Relaxed structures from a DFT study of Ta on Si's site at the Si core of the 90° Shockley partial in SiC (F-43m)

They can include metastable forms and reference structures, such as a clean host or a free molecule. Learned potentials proposed many of the starting structures, and made any amorphous part.

The defect in the dipole's cell (C288Si287Ta, charge +1), relaxed in r2SCAN:
576
Lattice="15.0888 -15.1411 0.0158 16.9147 15.1411 -0.0209 0 0 12.3218" pbc="T T T"
C 12.054 -10.415 0.01
Si 13.836 -9.779 0.009
C 8.441 -7.881 0.018
C 13.823 -7.882 0.007
Si 15.61 -7.255 0.006
C 15.646 -5.364 0.005
C 20.927 -5.382 0.005
Si 22.699 -4.787 0.022
Si 6.591 -4.699 0.009
Si 12.096 -4.714 0.003
Si 17.436 -4.735 0.003
C 22.753 -2.902 0.024
C 27.84 -2.917 0.007
C 6.508 -2.804 0.008
C 17.544 -2.846 0
Si 2.847 -2.199 0.003
C 2.607 -0.31 0.029
C 14.309 -0.31 0
Si 0.801 0.322 0.002
Si 6.042 0.362 0.016
C 16.286 2.213 -0.004
C 27.267 2.158 0.005
Si 18.087 2.843 -0.007
Si 29.042 2.828 -0.007
Si 12.836 2.905 -0.002
C 18.156 4.734 0
C 23.55 4.682 0.029
C 12.87 4.768 0.005
Si 25.351 5.328 0.005
Si 14.633 5.38 0.002
Si 19.951 5.353 0.005
C 9.339 7.244 -0.004
C 14.634 7.256 0.005
C 19.964 7.252 0.003
Si 11.103 7.854 0.018
Si 16.397 7.887 -0.001
Si 21.752 7.884 0.007
C 11.078 9.715 0.047
C 16.356 9.773 -0.005
C 21.724 9.788 -0.002
Si 12.823 10.356 0.005
Si 18.116 10.406 -0.009
Si 14.463 12.908 -0.018
Si 10.942 0.508 0.127
Si 23.546 2.755 0.065
Si 24.522 -2.324 0.17
C 25.056 -0.5 0.606
Si 8.842 0.547 1.129
C 26.589 -0.493 1.316
C 9.46 -2.74 1.406
C 13.051 -12.935 1.546
Si 14.812 -12.296 1.55
C 14.738 -10.406 1.549
C 20.032 -10.373 1.531
Si 16.505 -9.772 1.547
C 11.131 -7.888 1.547
C 16.491 -7.885 1.545
C 21.775 -7.883 1.537
Si 12.932 -7.256 1.548
Si 18.262 -7.252 1.544
Si 23.545 -7.292 1.549
C 12.968 -5.351 1.548
C 18.293 -5.371 1.543
Si 20.068 -4.754 1.545
Si 9.367 -4.694 1.515
Si 14.778 -4.729 1.546
C 20.152 -2.87 1.539
C 3.778 -2.824 1.543
C 14.889 -2.835 1.546
Si 16.708 -2.203 1.538
Si 11.395 -2.131 1.527
C 22.174 -0.382 1.489
C 16.946 -0.317 1.525
Si 18.771 0.311 1.497
Si 30.168 0.311 1.511
C 3.259 2.226 1.533
C 13.661 2.228 1.54
C 18.966 2.199 1.528
C 8.456 2.337 1.456
Si 20.799 2.803 1.533
Si 4.982 2.899 1.515
Si 15.438 2.855 1.539
Si 10.215 2.964 1.521
C 15.499 4.739 1.542
C 20.847 4.708 1.543
C 26.244 4.666 1.539
C 10.223 4.805 1.536
Si 6.695 5.404 1.505
Si 11.994 5.389 1.543
Si 17.277 5.368 1.54
C 17.287 7.258 1.541
Si 13.747 7.876 1.547
Si 19.064 7.885 1.54
C 13.709 9.75 1.548
C 19.027 9.781 1.535
Si 15.456 10.395 1.536
Si 20.799 10.42 1.532
C 15.362 12.28 1.523
Si 17.096 12.929 1.522
C 16.882 14.821 1.518
Si 11.132 -9.808 1.552
Si 7.54 -7.24 1.56
C 23.541 -5.446 1.558
C 7.541 -5.297 1.551
Si 25.289 -4.838 1.625
Si 21.926 -2.273 1.553
Si 26.962 -2.329 1.555
Si 5.537 -2.16 1.554
C 5.322 -0.269 1.608
C 11.785 -0.283 1.583
Si 3.464 0.342 1.562
Si 13.532 0.341 1.555
Si 26.269 2.725 1.552
Si 22.654 5.324 1.567
C 11.988 7.248 1.556
C 22.664 7.249 1.55
C 25.261 -2.995 1.715
C 24.386 2.107 1.656
Si 23.922 0.231 1.869
C 9.198 -0.146 2.887
Ta 8.501 -2.04 3.032
C 29.275 -0.336 3.011
Si 21.345 0.268 3.019
Si 27.399 0.264 2.963
Si 7.58 2.955 3.006
C 7.58 4.803 3.04
C 15.713 -12.927 3.089
Si 17.461 -12.287 3.092
C 12.05 -10.422 3.089
C 17.395 -10.404 3.086
Si 13.834 -9.784 3.088
Si 19.149 -9.762 3.08
C 8.441 -7.885 3.097
C 13.823 -7.887 3.086
C 19.132 -7.891 3.082
Si 15.609 -7.257 3.085
Si 20.895 -7.274 3.079
Si 10.239 -7.245 3.085
C 15.647 -5.366 3.084
C 20.903 -5.418 3.084
C 10.262 -5.31 3.074
Si 22.669 -4.846 3.092
Si 6.606 -4.675 3.096
Si 12.091 -4.706 3.088
Si 17.435 -4.736 3.083
C 22.676 -3.02 3.089
C 27.843 -2.903 3.102
C 12.184 -2.802 3.097
C 17.54 -2.848 3.08
C 6.472 -2.731 3.096
Si 2.839 -2.202 3.089
Si 14.05 -2.187 3.091
Si 19.331 -2.224 3.077
C 2.615 -0.31 3.088
C 14.312 -0.304 3.111
C 19.552 -0.336 3.056
Si 0.813 0.322 3.071
Si 16.121 0.327 3.085
Si 10.947 0.408 3.09
C 16.293 2.213 3.078
C 21.662 2.156 3.096
C 27.243 2.163 3.065
C 5.832 2.335 3.066
C 11.047 2.275 3.059
Si 18.094 2.84 3.073
Si 29.031 2.818 3.061
Si 12.816 2.878 3.076
C 12.856 4.749 3.083
C 18.16 4.733 3.078
C 23.546 4.68 3.129
Si 25.352 5.323 3.087
Si 9.343 5.405 3.072
Si 14.626 5.371 3.082
Si 19.955 5.352 3.083
C 14.629 7.248 3.085
C 9.337 7.254 3.082
C 19.968 7.255 3.08
Si 11.106 7.85 3.102
Si 16.394 7.883 3.081
Si 21.757 7.888 3.086
C 11.088 9.7 3.129
C 16.352 9.769 3.077
C 21.733 9.804 3.077
Si 12.823 10.359 3.094
Si 18.112 10.403 3.074
C 18.007 12.292 3.065
Si 14.458 12.916 3.056
Si 6.003 0.481 3.208
Si 23.535 2.755 3.186
Si 24.356 -2.349 3.267
C 23.845 -0.514 3.731
Si 8.122 0.529 4.263
C 22.307 -0.503 4.405
C 26.732 -0.381 4.548
C 8.44 2.331 4.544
C 13.037 -12.938 4.623
Si 14.806 -12.301 4.628
C 14.734 -10.41 4.629
C 20.031 -10.369 4.627
Si 11.15 -9.786 4.63
Si 16.503 -9.775 4.627
C 11.141 -7.876 4.625
C 16.488 -7.888 4.626
C 21.777 -7.882 4.62
Si 12.937 -7.251 4.626
Si 18.259 -7.256 4.622
Si 23.546 -7.282 4.637
Si 7.54 -7.242 4.639
C 12.974 -5.351 4.623
C 18.288 -5.377 4.624
C 23.542 -5.429 4.645
C 7.543 -5.302 4.632
Si 20.062 -4.768 4.623
Si 9.369 -4.702 4.628
Si 14.782 -4.73 4.625
C 20.138 -2.894 4.621
C 3.761 -2.842 4.637
C 14.895 -2.84 4.626
Si 21.908 -2.33 4.612
Si 26.956 -2.273 4.632
Si 5.504 -2.161 4.643
Si 16.71 -2.204 4.622
C 16.948 -0.318 4.622
Si 3.409 0.334 4.646
Si 18.751 0.315 4.603
Si 30.147 0.309 4.571
C 3.254 2.227 4.62
C 13.649 2.228 4.621
C 18.954 2.204 4.617
Si 20.78 2.817 4.622
Si 26.339 2.805 4.638
Si 4.979 2.905 4.618
Si 10.207 2.913 4.598
Si 15.435 2.851 4.618
C 15.496 4.737 4.621
C 20.84 4.718 4.628
C 26.279 4.711 4.622
C 10.216 4.772 4.608
Si 22.647 5.336 4.65
Si 6.698 5.401 4.592
Si 11.987 5.376 4.626
Si 17.277 5.364 4.62
C 11.985 7.238 4.638
C 17.285 7.254 4.62
C 22.661 7.256 4.631
Si 13.746 7.869 4.627
Si 19.063 7.88 4.621
C 13.711 9.742 4.628
C 19.023 9.774 4.615
Si 15.455 10.396 4.616
Si 20.793 10.411 4.618
C 15.36 12.285 4.603
Si 17.097 12.931 4.604
C 16.883 14.824 4.585
Si 25.299 -4.826 4.684
C 25.276 -2.975 4.74
C 9.46 -2.757 4.669
Si 11.351 -2.138 4.656
C 5.159 -0.29 4.681
C 11.602 -0.257 4.695
Si 13.465 0.35 4.651
C 24.558 2.141 4.741
Si 24.988 0.258 4.954
C 7.83 -0.284 5.963
Si 21.518 0.258 6.049
Si 8.296 -2.137 6.13
C 19.64 -0.339 6.103
C 29.358 -0.339 6.126
Si 27.565 0.263 6.082
C 21.694 2.157 6.138
C 5.875 2.252 6.143
Si 7.586 2.939 6.104
C 7.579 4.79 6.126
Si 9.344 5.391 6.148
Si 14.463 12.907 6.144
C 15.707 -12.927 6.17
Si 17.456 -12.286 6.171
C 12.054 -10.415 6.172
C 17.394 -10.399 6.167
Si 13.836 -9.779 6.171
Si 19.147 -9.745 6.161
C 8.442 -7.882 6.179
C 13.823 -7.883 6.168
C 19.137 -7.873 6.162
Si 10.242 -7.251 6.168
Si 15.609 -7.255 6.167
Si 20.906 -7.255 6.161
C 15.646 -5.364 6.167
C 20.927 -5.383 6.166
C 10.274 -5.334 6.157
Si 22.699 -4.787 6.183
Si 6.59 -4.701 6.176
Si 12.097 -4.716 6.164
Si 17.436 -4.735 6.164
C 22.753 -2.902 6.185
C 27.84 -2.917 6.169
C 6.508 -2.807 6.165
C 12.212 -2.82 6.168
C 17.544 -2.846 6.163
Si 2.848 -2.199 6.181
Si 14.053 -2.194 6.168
Si 19.343 -2.221 6.153
C 2.61 -0.31 6.193
C 14.307 -0.312 6.167
Si 0.803 0.322 6.165
Si 16.107 0.325 6.154
Si 6.044 0.36 6.178
C 16.286 2.212 6.16
C 27.267 2.158 6.167
C 11.077 2.35 6.152
Si 18.087 2.843 6.156
Si 23.546 2.754 6.227
Si 29.042 2.828 6.155
Si 12.832 2.904 6.161
C 18.156 4.733 6.162
C 23.55 4.681 6.19
C 12.869 4.767 6.166
Si 25.351 5.327 6.166
Si 14.632 5.38 6.163
Si 19.951 5.353 6.166
C 9.338 7.242 6.158
C 14.634 7.255 6.167
C 19.964 7.252 6.163
Si 11.102 7.854 6.18
Si 16.397 7.887 6.161
Si 21.751 7.883 6.169
C 11.078 9.715 6.208
C 16.355 9.773 6.158
C 21.724 9.787 6.157
Si 12.823 10.355 6.167
Si 18.116 10.406 6.156
C 18.012 12.296 6.151
Si 24.522 -2.324 6.331
Si 10.927 0.508 6.3
C 25.056 -0.5 6.767
Si 8.823 0.51 7.329
C 26.588 -0.493 7.477
C 9.407 -2.735 7.614
C 8.452 2.32 7.623
C 13.051 -12.935 7.708
Si 14.812 -12.296 7.711
C 14.738 -10.406 7.71
C 20.031 -10.37 7.69
Si 11.131 -9.807 7.714
Si 16.506 -9.772 7.708
C 11.131 -7.887 7.71
C 16.491 -7.886 7.706
C 21.775 -7.883 7.698
Si 12.931 -7.255 7.71
Si 18.262 -7.253 7.704
Si 23.545 -7.292 7.711
Si 7.542 -7.235 7.721
C 12.967 -5.351 7.71
C 18.293 -5.371 7.704
C 23.54 -5.446 7.719
C 7.546 -5.297 7.709
Si 20.068 -4.754 7.706
Si 9.363 -4.668 7.673
Si 14.777 -4.73 7.708
C 20.152 -2.87 7.7
C 3.814 -2.814 7.718
C 14.887 -2.837 7.712
Si 21.927 -2.273 7.714
Si 26.961 -2.329 7.716
Si 16.706 -2.204 7.702
Si 5.595 -2.146 7.734
Si 11.347 -2.146 7.689
C 22.175 -0.382 7.65
C 11.764 -0.296 7.75
C 16.945 -0.318 7.688
Si 3.473 0.344 7.724
Si 13.511 0.332 7.72
Si 18.77 0.311 7.66
Si 30.169 0.312 7.672
C 3.26 2.228 7.693
C 13.652 2.221 7.701
C 18.966 2.199 7.689
Si 26.269 2.726 7.713
Si 20.799 2.804 7.695
Si 4.98 2.903 7.677
Si 15.432 2.852 7.701
Si 10.204 2.952 7.684
C 15.497 4.737 7.703
C 20.848 4.709 7.704
C 26.244 4.667 7.701
C 10.22 4.797 7.698
Si 22.654 5.327 7.729
Si 6.696 5.403 7.667
Si 11.991 5.384 7.705
Si 17.277 5.368 7.702
C 11.987 7.244 7.717
C 17.289 7.259 7.702
C 22.666 7.252 7.711
Si 13.745 7.874 7.708
Si 19.068 7.889 7.702
C 13.709 9.749 7.71
C 19.035 9.786 7.697
Si 15.456 10.395 7.698
Si 20.812 10.429 7.698
C 15.361 12.28 7.686
Si 17.096 12.93 7.687
C 16.882 14.821 7.68
Si 25.289 -4.838 7.786
C 5.335 -0.259 7.774
C 24.386 2.107 7.818
C 25.261 -2.995 7.876
Si 23.922 0.231 8.031
C 9.096 -0.276 9.055
Si 27.399 0.264 9.124
C 15.714 -12.926 9.25
C 17.395 -10.403 9.247
Si 13.834 -9.783 9.249
Si 19.149 -9.761 9.241
C 13.823 -7.886 9.248
C 19.132 -7.89 9.243
Si 15.609 -7.257 9.246
Si 20.895 -7.274 9.24
Si 10.236 -7.234 9.246
C 15.647 -5.367 9.246
C 20.903 -5.417 9.245
C 10.256 -5.301 9.234
Si 12.082 -4.704 9.249
Si 17.435 -4.737 9.244
C 17.541 -2.849 9.241
Si 2.855 -2.199 9.25
Si 19.332 -2.224 9.238
Si 8.594 -2.1 9.182
C 2.62 -0.308 9.248
C 19.553 -0.336 9.217
C 29.274 -0.336 9.172
Si 0.816 0.323 9.231
Si 16.115 0.325 9.246
Si 21.346 0.268 9.18
C 11.018 2.239 9.219
C 16.291 2.212 9.238
C 27.243 2.164 9.226
C 5.824 2.35 9.228
Si 18.093 2.841 9.234
Si 29.031 2.818 9.222
Si 12.795 2.858 9.236
Si 7.578 2.951 9.173
C 12.847 4.736 9.244
C 18.161 4.735 9.239
C 7.58 4.802 9.201
Si 25.352 5.326 9.248
Si 9.343 5.402 9.233
Si 14.62 5.364 9.243
Si 19.958 5.357 9.243
C 14.627 7.244 9.246
C 9.337 7.253 9.243
C 19.976 7.264 9.241
Si 16.394 7.882 9.242
Si 21.768 7.903 9.246
C 16.355 9.769 9.238
C 21.758 9.829 9.237
Si 18.117 10.406 9.235
C 18.017 12.295 9.225
Si 14.457 12.916 9.217
Si 17.462 -12.286 9.253
C 12.051 -10.422 9.25
C 8.441 -7.883 9.258
Si 22.669 -4.846 9.252
Si 6.646 -4.64 9.255
C 22.676 -3.02 9.25
C 27.842 -2.903 9.263
C 12.166 -2.804 9.258
C 6.64 -2.669 9.253
Si 14.033 -2.189 9.252
C 14.305 -0.307 9.271
Si 10.872 0.352 9.251
C 21.662 2.156 9.257
Si 23.535 2.756 9.347
C 23.547 4.682 9.29
Si 11.106 7.848 9.263
C 11.087 9.699 9.29
Si 12.822 10.358 9.255
Si 24.356 -2.348 9.428
Si 6.01 0.501 9.376
C 23.846 -0.514 9.892
Si 8.105 0.518 10.405
C 22.308 -0.503 10.566
C 26.732 -0.38 10.709
Si 30.148 0.309 10.731
C 8.441 2.323 10.708
C 16.883 14.824 10.744
C 13.037 -12.938 10.783
Si 14.806 -12.301 10.788
C 14.734 -10.41 10.79
C 20.03 -10.365 10.79
Si 11.149 -9.783 10.791
Si 16.503 -9.775 10.788
C 11.14 -7.872 10.785
C 16.489 -7.889 10.787
C 21.777 -7.88 10.78
Si 18.26 -7.257 10.783
Si 23.545 -7.282 10.797
Si 7.541 -7.235 10.798
Si 12.936 -7.249 10.787
C 18.288 -5.378 10.785
C 23.542 -5.429 10.805
C 7.546 -5.3 10.795
C 12.972 -5.35 10.784
Si 20.062 -4.768 10.783
Si 25.298 -4.826 10.844
Si 9.36 -4.667 10.784
Si 14.779 -4.73 10.785
C 20.138 -2.894 10.782
C 3.796 -2.833 10.783
C 14.893 -2.841 10.783
C 9.399 -2.734 10.779
Si 21.909 -2.329 10.772
Si 26.956 -2.272 10.793
Si 16.708 -2.204 10.781
Si 5.558 -2.145 10.784
Si 11.303 -2.149 10.811
C 5.16 -0.283 10.842
C 16.948 -0.319 10.78
Si 3.412 0.335 10.807
Si 13.452 0.344 10.805
Si 18.751 0.315 10.763
C 3.253 2.228 10.783
C 13.642 2.224 10.78
C 18.954 2.205 10.777
Si 15.431 2.849 10.777
Si 20.78 2.819 10.782
Si 26.339 2.806 10.798
Si 4.976 2.91 10.779
Si 10.198 2.907 10.756
C 15.495 4.735 10.782
C 20.841 4.72 10.788
C 26.279 4.712 10.783
C 10.216 4.769 10.769
Si 22.648 5.339 10.81
Si 6.697 5.404 10.751
Si 11.985 5.373 10.786
Si 17.277 5.365 10.78
C 11.985 7.236 10.798
C 17.288 7.255 10.781
C 22.663 7.259 10.792
Si 13.745 7.868 10.787
Si 19.067 7.885 10.781
C 13.711 9.741 10.788
C 19.031 9.779 10.775
Si 15.455 10.396 10.776
Si 20.806 10.42 10.774
C 15.36 12.285 10.761
Si 17.097 12.931 10.76
C 25.275 -2.975 10.901
C 11.586 -0.267 10.852
C 24.558 2.141 10.902
Si 24.988 0.258 11.115
C 7.826 -0.276 12.128
Si 8.291 -2.125 12.219
Si 21.518 0.259 12.209
Si 27.565 0.263 12.242
C 15.707 -12.927 12.331
Si 17.455 -12.285 12.332
C 17.394 -10.399 12.329
Si 19.147 -9.745 12.323
C 19.137 -7.872 12.325
Si 20.906 -7.255 12.322
Si 10.241 -7.248 12.326
C 10.271 -5.328 12.313
C 12.209 -2.818 12.319
Si 14.053 -2.193 12.321
Si 19.343 -2.221 12.313
C 19.64 -0.339 12.263
C 29.358 -0.339 12.287
Si 16.108 0.326 12.311
C 21.694 2.157 12.298
C 5.876 2.254 12.305
C 11.08 2.352 12.312
Si 7.586 2.945 12.255
C 7.578 4.795 12.285
Si 9.344 5.393 12.306
C 18.012 12.296 12.302
